First-principles data

Q: What does r2SCAN on r2SCAN+rVV10 geometries give for hexagonal 2H-WSe2 (P63/mmc) with W sites 4.17% occupied by Os (6.7×10²⁰ dopants/cm³) (bulk layered host, neutral dopants in periodic supercell geometry, lattice held at undoped r2SCAN+rVV10 values, site sym. mm2, w/o SOC) (remark: not checked against measurements)?
A: The mean energy Ed − Ev of the Os-derived d level within the conduction band is 1.58 eV, the E_min − E_VBM for the Os d level in the conduction band is 1.25 eV, the energy above the valence band edge of the top of the Os d level in the conduction band is 2.21 eV, the Os d-level filling in the conduction band is 0.0 % and the Os-projected weight of the Os d resonance in the conduction band is 31 %.